Computed values

r2SCAN gives tetragonal Au6PtCd [I4/mmm, tetragonal] a density of electronic states g(E) within roughly 0.2 eV on either side of the Fermi level of 0.298 states/eV per atom, a G_VRH of 20.96 GPa, a polycrystalline Young's modulus (Hill) of 60.13 GPa, a second-order elastic constant C11 of 173.2 GPa, a second-order elastic constant C12 of 144.1 GPa and a second-order elastic constant C13 of 144.5 GPa.
vdW-DF-cx gives orthorhombic Al3CuIr4 [Pmmm, orthorhombic] a density of electronic states g(E) within roughly 0.2 eV on either side of the Fermi level of 0.385 states/eV per atom.